Simulation summary

the reaction SiHCl2* → SiCl2* + H* on Ir(111)
functional: optB88-vdW//rev-vdW-DF2
remark: not checked against measurements
reaction energy (each species adsorbed separately): -0.80 eV

the reaction CH2CCH* → CHCCH* + H* on Si-terminated PtSi(011) (axes b < a < c)
functional: rev-vdW-DF2
remark: this method missed its lab check
activation barrier from the adsorbed reactant: 1.04 eV

O vacancy whose neighbors include 2 N in place of 2 O, near the interface of a-Al₂O₃ on a-InGaZnO₄, 2.0 Å into the a-Al₂O₃ from interface 1
functional: r2SCAN
remark: one site in one model; a metastable level in HSE06; the glass itself may hold the carrier; includes a wider rearrangement of the stack; the same calculation in HSE06 missed its lab check
transition level above valence band of amorphous InGaZnO4 (+3/+2): 0.81 eV
transition level above valence band of amorphous InGaZnO4 (+2/+1): 0.63 eV

gaseous Mo(O)Me⁺, triplet, cation of: methyloxomolybdenum
functional: B2GP-PLYP-D3(BJ)//ωB97X-D3(BJ)
remark: the singlet is spin-contaminated, so the true gap is probably about twice this
electronic energy of the singlet relative to the triplet: 0.26 eV

transition state of the gas-phase ligand metathesis of SiH₂Cl₂ with Zn(C₂H₅)₂ yielding SiH₂ClCH₂CH₃ and Zn(C₂H₅)Cl, S = 0 pathway
functional: ωB97X-D3(BJ)
Zn-Cl distance (forming bond): 2.59 Å
Zn-Cl Mayer bond order (forming bond): 0.26

isolated Ru adatom on single-layer WSe₂
functional: transition-state theory on PBEsol with r2SCAN+rVV10's prefactor
remark: the same calculation in r2SCAN+rVV10 missed its lab check on barriers
rate per path of hopping in the easiest direction (25 °C): 7.6e-08 s⁻¹
rate per path of hopping in the easiest direction (100 °C): 0.00091 s⁻¹
rate per path of hopping in the easiest direction (250 °C): 41 s⁻¹
rate per path of hopping in the easiest direction (400 °C): 15000 s⁻¹

the reaction cyclo[C(C(C)2)CHCHC(CH2)CHCH]* → cyclo[C(CC)CHCHC(CH2)CHCH]* + C* on Ru(0001)
functional: RPBE//rev-vdW-DF2
remark: not checked against measurements
reaction energy (each species adsorbed separately): 0.01 eV

SiMe3(OMe) adsorbed on amorphous HfO2 with 6.7 OH per nm², non-dissociative adsorption, θ = 0.84 nm⁻²
functional: RPBE-D3//r2SCAN+rVV10
remark: not checked against measurements; one small patch, and a learned potential made the glass
adsorption energy (negative if bound): -1.14 eV

the gas-phase dissociation MoCp(allyl)⁺ → Mo(allyl)⁺ + Cp
functional: ωB97M-V//ωB97X-D3(BJ)
remark: not checked against measurements; a ground state's spin is unsure
dissociation energy at 0 K: 4.25 eV

an isolated pair of neutral Sr atoms, lowest electronic state found, relative to the separate atoms
functional: scalar-relativistic PBE0
remark: not checked against measurements
interaction energy (0.7 Å apart): 723.6 eV
interaction energy (0.8 Å apart): 461.0 eV
interaction energy (0.9 Å apart): 306.0 eV
interaction energy (1 Å apart): 207.2 eV
interaction energy (1.1 Å apart): 143.3 eV
interaction energy (1.2 Å apart): 100.1 eV

single cesium adatom on suspended monolayer WSe₂ (1H polytype) without defects
functional: rev-vdW-DF2 on r2SCAN+rVV10 geometries
remark: not checked against measurements
barrier to pass through the sheet from where it lands: 11.10 eV

OH-terminated α-cristobalite SiO₂(101), 4.9 single SiOH/nm², reaction O-H* + BCl3 → O-BCl2* + HCl (first ligand exchange), 1.63 nm² slab cell
functional: RPBE//r2SCAN+rVV10
remark: not checked against measurements; other bonds change too
reaction energy (from the separated reactants to the separated products): -0.30 eV
reaction energy (from the separated reactants to the adsorbed products, before desorption): -0.29 eV
desorption energy of the gaseous product: -0.01 eV

gas-phase ion-pair formation e⁻ + Si(nPr)Cl2 → Si(nPr)Cl⁺ + Cl⁻ + e⁻
functional: PBE0-D3(BJ)//ωB97X-D3(BJ)
remark: not checked against measurements
thermochemical threshold energy at 0 K: 8.00 eV

tetragonal (P4mm) BaTiO₃(001) sandwiched between SrO-terminated SrRuO₃(001) electrodes under short-circuit conditions, 17 cation layers, TiO₂-terminated, -3% biaxial strain, cubic perovskite SrRuO₃ strained to match the film, abrupt interfaces, single domain, layers numbered from the interface the polarization points away from
functional: r2SCAN+rVV10
remark: not checked against measurements
mean cation Bader charge in cation plane 7: 2.28 e
mean cation Bader charge in cation plane 8: 1.56 e
mean cation Bader charge in cation plane 9: 2.28 e
mean cation Bader charge in cation plane 10: 1.56 e
mean cation Bader charge in cation plane 11: 2.28 e
mean cation Bader charge in cation plane 12: 1.56 e

amorphous In-Ga-Zn oxide (In:Ga:Zn = 1:3:2), Ga atom (bonded to 5 O; 3.93 Å from the defect) at an O vacancy holding one H (charge +1; as H on metal; the missing O was bonded to 1 Ga and 3 Zn; nearest metals Ga at 1.7 Å, Zn at 2.1 Å, Zn at 2.1 Å, Zn at 2.3 Å and Ga at 3.0 Å)
functional: LAK on r2SCAN geometries
remark: such values missed their lab check; a learned potential made the glass
quadrupole coupling C_Q of ⁷¹Ga: 33.5 MHz

OH-terminated amorphous Al₂O₃ (7.2 OH nm⁻²), reaction GeH4 → GeH3* + H* (with the H going to the surface's O), lateral cell area: 1.11 nm²
functional: ωB97M-V//r2SCAN+rVV10
remark: not checked against measurements; one patch of a glass that a learned potential made; the slab has a lower form
reaction energy (from the separated reactants to the adsorbed products, with the surface annealed): 0.14 eV

Ni₅LaP₃ (Cmcm), r²SCAN geometry, a < c < b setting
functional: HSE06
mean Fermi velocity: 3.68 ×10⁵ m/s

PH(CF₃)⁺ (rearranged) + H + 2e⁻ channel in the electron ionization of gas-phase PH₂(CF₃)
functional: B2GP-PLYP-D3(BJ)//ωB97X-D3(BJ)
remark: not checked against measurements
thermochemical threshold energy at 0 K: 11.75 eV

gaseous SiH2FI, name: fluoroiodosilane
functional: ωB97X-D3(BJ)
Si-H distance (center to ligand): 1.473 Å
Si-F distance: 1.597 Å
Si-I distance: 2.405 Å
F-Si-H angle: 108 degrees
F-Si-I angle: 109 degrees
H-Si-H angle: 113 degrees

ordered Sc₀.₁₂₅Al₀.₈₇₅N (Cm), Cl(N) center, alloy with ordered site occupancy, 2a crystallographic site with 4 adjacent aluminum atoms, 1.94 Å away on average, μi set to the energy per atom of each pure element
functional: HSE06
remark: not checked against measurements
formation energy with Fermi level in mid gap: 2.03 eV
most stable charge with Fermi level in mid gap: 2 e
formation energy with Fermi level at valence band top (charge +2): -3.35 eV
formation energy with Fermi level at valence band top (charge 0): 6.15 eV

Ru self-interstitial migration along the CsCl-type RuAl Σ3[11̄0](111) STGB
functional: RPBE
remark: not checked against measurements
migration barrier (along [1-10]): 1.88 eV
migration barrier (along [11-2]): 1.88 eV
migration barrier in the easiest direction minus the bulk's: 1.82 eV
migration barrier in the easiest direction minus the bulk's, plus the segregation energy: -2.10 eV

amorphous indium gallium zinc oxide with an atomic ratio of In:Ga:Zn = 2:1:1, In atom (with a share of the trapped electrons; neighbours O at 2.15, 2.19, 2.41, 2.41 and 2.47 Å; nearest metal In at 2.86 Å; 1.87 Å from the defect) at an O vacancy (charge 0; the missing O was bonded to 3 In and 1 Ga; nearest metals In at 1.5 Å, In at 1.9 Å, Ga at 2.4 Å, In at 2.8 Å and Zn at 3.2 Å)
functional: HSE06 on r2SCAN geometries
remark: such values missed their lab check, which had only other elements; a learned potential made the glass; includes a lasting rearrangement of the glass
quadrupole coupling C_Q of ¹¹⁵In: -364 MHz
field-gradient asymmetry η: 0.43

aqueous cleavage of the Si-O bond of Si(OSi(OH)3)(OH)2-OSi(OH)3 (a cluster model of SiO2) by F⁻, associative pathway, 3 additional explicit waters, etchant concentration 1 mol/L
functional: ωB97M-V/SMD//B3LYP-D4
remark: this method missed its lab check
gas-phase electronic part of the Gibbs energy barrier at 25 °C: 52.6 kJ/mol
continuum solvation part of the Gibbs energy barrier at 25 °C: -7.2 kJ/mol
zero-point part of the Gibbs energy barrier at 25 °C: 3.1 kJ/mol
thermal enthalpy part of the Gibbs energy barrier at 25 °C: -3.1 kJ/mol
entropic (-TΔS) part of the Gibbs energy barrier at 25 °C: 7.3 kJ/mol

Ge, substitutional Er
functional: r2SCAN
distance from the Er atom to its nearest neighbour, Ge (charge +1): 2.68 Å
displacement of the Er atom from the lattice site (charge +1): 1.06 Å
distance from the Er atom to its nearest neighbour, Ge (charge -1): 2.78 Å
displacement of the Er atom from the lattice site (charge -1): 1.11 Å